crystal, space group, system, functional, remark, result
AlN, -, "Ni_{Al} center, charge state -2, 1 unpaired electron", PBEsol, -, interatomic separation r(Ni-N) for the 2 N atoms closest to Ni 1.98 Å; Ni–N distance (3rd nearest N atom) 2.00 Å; separation between nickel and its 4th closest neighboring nitrogen atom 2.27 Å
the reaction dmap* + HCOOH* → Hdmap* + HCOO* on Cu(111), -, "Hdmap: 1-dimethylamino-2-propanol, dmap: 1-dimethylamino-2-propoxide", rev-vdW-DF2, "this method missed its lab check; no saddle, as the path falls straight to the products", proposed-path barrier height with the reactants adsorbed far apart as the zero of energy 0.01 eV
(111) CaF₂, -, "ligand transfer F* + SiCl4 → Cl* + SiFCl3, which hands Cl to a top Ca atom (originally bonded to 7 F), surface unit cell of 1.52 nm²", rev-vdW-DF2//r²SCAN+rVV10, r2SCAN+rVV10 missed its lab check on barriers, E_TS − E_IS 0.49 eV
rutile SnO₂(110) hydroxylated to 4.7 terminal OH and 4.7 bridging OH per nm², -, "C atom (in C2H3O2; bonded to 3 H and C) of the adsorbed product of the step OH* + AcOH → OAc* + H2O, adsorbed at an areal density of 0.78/nm²", r²SCAN ΔSCF on r²SCAN+rVV10 geometries, "its lab check passed, but had no case like this; the product may have lower forms", BE(C 1s) relative to E_vac of the surface prior to adsorption (single-line experimental calibration) 290.26 eV
N-terminated ε-TaN(101̄1) with Ga in place of one N atom in the top plane, -, structural relaxation displaces gallium from the site, rev-vdW-DF2, "metastable, as the impurity lies lower away from the site", Ga height above the topmost atoms of the clean surface 1.15 Å; off-centre displacement of the gallium atom 1.18 Å; minimum Ga–Ta interatomic distance 2.66 Å; minimum Ga–N interatomic distance 3.17 Å; Bader charge of the gallium atom -0.33 e; maximum atomic displacement d_max in the host 0.11 Å
"germanium (100) surface, initially bare with p(2×2) buckled dimers, with 9.4 × 10¹⁴ Cl atoms/cm² adsorbed", -, "removal of one surface atom as GeCl4(g), surface unit cell of 1.28 nm²", r²SCAN+rVV10, "not checked against measurements; a rebuilt layer, which a real surface needn't reach; an upper bound", "removal energy at the easiest site found, with any ligands taken from the surface 1.49 eV"
"near-interface V_O, monoclinic HfO₂(001) on amorphous SiO₂", -, "6.0 Å into the amorphous SiO2 from interface 1, total charge 0, reaction: Si-Si + NH3 → Si-NH2 + H-Si", HISS + transition-state theory with a kT/h prefactor, one path at one site in one model; not checked against measurements, "log10 of the ZPE-corrected forward rate constant in s⁻¹ at 125 °C -11.9; log10 of the ZPE-corrected forward rate constant in s⁻¹ at 400 °C -1.6; log10 k_r (s⁻¹, ZPE-corrected, T = 125 °C) -17.2; log10 k_r (s⁻¹, ZPE-corrected, T = 400 °C) -4.7"
(001) SrTiO₃/SrZrO₃ perovskite SL, -, "1/3 superlattice, fully relaxed, space group Pc, pseudocubic axes with a ≤ b", PBEsol, "not checked against measurements; the cell is polar, so this may be a frozen ferroelectric's response; omits the quantum motion that keeps real SrTiO3 non-polar", "ionic polarisation (point-charge model, formal valences) 7.6 μC/cm2"
gas-phase formation of SnH₂ and AlH₂Cl from SnHCl and AlH₃ via ligand exchange, -, -, ωB97X-D3(BJ), -, entropy change of the reaction at 298 K and 1 bar 1.6 J/(mol K); ZPE contribution to the enthalpy of reaction -0.8 kJ/mol
Ca/Hf co-substituted wurtzite AlN with cation-site fractions of 8.33% Ca and 8.33% Hf, -, "uniform switching path through layered-hexagonal, (0001) film, ε_biax = 0%, one quasirandom Al₄₀Ca₄Hf₄N₄₈ cell", r²SCAN+rVV10, not checked against measurements, "polarization reversal barrier 364.3 meV per formula unit; total energy change on polarization reversal with the dopant configuration frozen 16.0 meV per formula unit; c-axis spontaneous polarization, half the polarization change on switching 122.7 μC/cm2"
non-crystalline In-Ga oxide of metal composition In:Ga = 2:1, -, "Ga atom (neighbours O at 1.87, 1.89, 1.95 and 1.98 Å; H at 1.93 Å; nearest metal In at 3.03 Å; 1.93 Å from the defect) at an O vacancy with one H 2.6 Å away (charge -1; as H on metal; the missing O was bonded to 3 In and 1 Ga; the metals nearest to the vacant site are In at 1.7 Å, Ga at 2.2 Å, In at 2.2 Å, Ga at 2.5 Å and Ga at 3.5 Å)", r²SCAN ΔSCF, "not checked against measurements; a learned potential made the glass; metals trap two of the electrons, and in HSE06 such forms are almost never as stable as charge +1; without the cell's charged background, about 0.2 eV higher per unit of positive charge", Ga 2p binding energy relative to the average for gallium in the defect-free film 0.17 eV
amorphous In-Ga-Zn-O (In:Ga:Zn = 2:1:1), -, "O atom (of a hydroxyl; neighbours In at 2.20 Å (which has 5 O), Zn at 2.27 Å (4 O), In at 2.49 Å (6 O); H at 0.977 Å; 0.98 Å from the defect) at interstitial H (charge +1; as a hydroxyl; nearest metals Zn at 2.6 Å, In at 2.6 Å, In at 2.6 Å, Zn at 3.0 Å and Ga at 3.0 Å)", LAK with a full core hole on r²SCAN geometries, such values missed their lab check; a learned potential made the glass, "change in oxygen K-edge X-ray absorption onset energy from that of the same atom without the defect 1.98 eV; ΔE_centroid (O K-edge XAS, relative to the same atom without the defect) 0.79 eV"
amorphous InGaZnO₄ capped with amorphous SiO₂ (model no. 2), -, "O vacancy with added H (charge +3; 2.4 Å into the amorphous InGaZnO4 from the interface; nearest its centre are H at 0.0 Å, O at 1.0 Å and O at 1.9 Å) in a stack", PBEsol on HSE06 geometries, atoms' shifts narrowly missed their lab check; one small model of the interface; includes a wider rearrangement of the stack; an unsure alignment; atoms move off their sites; the passivant doesn't stay bonded at the defect, "defect-induced O 1s core-level binding energy shift (initial-state approximation, single atom at 3.4 Å from the defect centre, 3rd highest in value of 3 groups there) 0.35 eV; initial-state O 1s core-level shift (CLS) in binding energy due to the defect for a single atom at 3.4 Å from its centre (2nd highest in value of 3 inequivalent sites there) 1.33 eV; defect-induced O 1s BE shift without final-state effects (one atom 3.4 Å from the defect center, maximum signed value of the 3 site types there) 1.39 eV; defect-induced initial-state O 1s core-level shift for one atom 3.5 Å from the defect center 0.64 eV"
non-crystalline Ga-Zn oxide of metal composition Ga:Zn = 2:1, -, "O atom (of a hydroxyl; neighbours Zn at 2.03 Å (which has 4 O), Ga at 2.09 Å (5 O), Zn at 2.09 Å (4 O); H at 0.973 Å; 0.97 Å from the defect) at interstitial H (charge +1; as a hydroxyl; nearest metals Ga at 2.3 Å, Zn at 2.5 Å, Zn at 2.5 Å, Ga at 2.9 Å and Ga at 3.1 Å), broadening of 1 eV, energy axis shifted so the ZnO peak matches experiment", r²SCAN with half a core hole, not checked against measurements; a learned potential made the glass, "O K-edge σ_abs at peak 1 of 4 1.32 Mb; O K-edge XANES peak height (absolute cross section, 2nd of 4 peaks) 1.19 Mb; O K-edge XANES intensity at the top of peak 3 of 4 (as a cross section) 0.61 Mb; oxygen K-edge X-ray absorption cross section at peak 4 of 4 0.58 Mb"
non-crystalline In-Ga oxide of metal composition In:Ga = 1:5, -, "In atom (bonded to 5 O and 1 H; to 5 O without the defect; 2.33 Å from the defect) at an O vacancy holding two H (charge 0; as two H on metals; the missing O was bonded to 1 In and 2 Ga; nearest metals Ga at 2.0 Å, In at 2.0 Å, Ga at 2.4 Å, Ga at 3.0 Å and Ga at 3.2 Å)", r²SCAN, "such values missed their lab check, which had only other elements; a learned potential made the glass", indium-115 quadrupolar coupling C_Q -266 MHz; EFG asymmetry parameter η 0.65
an O vacancy near the interface of amorphous Y2O3 on amorphous SiO2, -, "4.3 Å into the amorphous SiO2 from interface 1, at a site bonded to 2 Si", HISS, one site in one model; a metastable level in HSE06; not converged with the cell's size; the same calculation in HSE06 missed its lab check, thermodynamic transition level ε(+2/+1) relative to the valence band maximum of amorphous Y₂O₃ 3.21 eV
H₂ on Al-terminated RuAl(100) with 20.5 H atoms per nm² preadsorbed, -, 1.07 nm² surface supercell, rev-vdW-DF2, -, q_ads (Bader) -0.01 e; ΔWF on adsorption -0.22 eV; largest harmonic frequency of the adsorbed species 3932 cm⁻¹
sulfur-doped GaAlAs₂ (P-4m2) with [S_As] = 1.4×10²¹ cm⁻³ (6.25% of that sublattice), -, "chemically ordered alloy, periodic neutral impurities, r2SCAN lattice of the undoped host, spin-orbit coupling neglected", r²SCAN, the same calculation in HSE06 missed its lab check; the sampled k-points may miss some valleys, absorption-edge blueshift for the pristine host with as many added electrons and a uniform compensating background 0.495 eV; Drude effective mass of the pure host with as many conduction electrons on a homogeneous positive background 0.365 mₑ; Drude plasma frequency of the pristine host with the same electron concentration and a uniform compensating background 2.27 eV
alpha-quartz O₂Si, "P3₂21, No. 154", "Zr_{Si}-V_{Si} complex, total magnetic moment 0 μB for q = 0 and 1 μB for q = -1", HISS, a lower electronic state was found; such values missed their lab check, "vertical optical emission energy, conduction band to defect, charge 0 before capture 0.24 eV; vertical optical ionization energy, hole to the valence band, initial charge state 0 8.73 eV"
wurtzite Al₀.₇₅Sc₀.₂₅N with 2.08% Si on the cation sublattice and 2.08% C on the anion sublattice, -, "σ = 0, Al₃₅Sc₁₂SiCN₄₇ SQS (one configuration), lowest path found for P reversal of 48 f.u., no constraint on the path", r²SCAN+rVV10, not checked against measurements, polarization reversal barrier 77.5 meV per formula unit
perovskite SrZrO₃ with 1 Mg substituting for Zr and 1 O vacancy per 8 formula units, -, "lowest-energy configuration found, zero stress, space group P1, pseudocubic axes a ≤ b ≤ c, single-domain response at 0 K and constant strain", PBEsol, "the same calculation in r2SCAN+rVV10 missed its lab check; the cell is polar, so this may be a frozen ferroelectric's response", mean static dielectric constant ε_0 30.9; static relative permittivity along the a axis 28.7; total (electronic + ionic) dielectric constant along b 35.2; zero-frequency relative permittivity for E ∥ c 28.7
outward diffusion of N at the Mo(100) surface, -, "1.3 N atoms/nm², from its most stable site up to 2.15 Å deep to that on the surface", rev-vdW-DF2, "this method missed its lab check; run without spin, though it may be magnetic", zero-point-exclusive overall barrier height 1.94 eV; ΔZPE‡ -0.02 eV; attempt frequency at 300 °C 6.5e+12 s⁻¹
Al₂Pt, "Fm3̄m, No. 225", "B bound to the Al vacancy, B neighbouring 3 Pt and 3 Al, vacancy creation included, B from B₂H₆ precursor giving off H₂, Al removed to its elemental phase", PBEsol on rescaled r²SCAN geometries, not checked against measurements, solution energy without ZPE correction 2.79 eV; E_sol incl. r2SCAN ZPE 2.41 eV
isolated Lu⁰–Re⁰ atom pair, -, "lowest state found, E_int/V_nn, with V_nn the nuclear repulsion energy", scalar-relativistic r²SCAN, "not checked against measurements; lacks spin-orbit coupling, which matters here", interatomic screening function at 1.8 Å separation 4.65e-05; interatomic screening function at 2 Å separation -2.62e-05; interatomic screening function at 2.2 Å separation -6.08e-05